Calculated properties

Within DFT (PBEsol), orthorhombic Sc₂HfN (space group Immm, no. 71) (+1.2% (001) biaxial strain) (remark: without LO-TO splitting) is found to have a highest optical phonon frequency at Γ of 506 cm⁻¹. Within DFT (LDA), Cu3Ge (space group I4/mmm) is found to have an atomic volume of 12.0 Å^3/atom.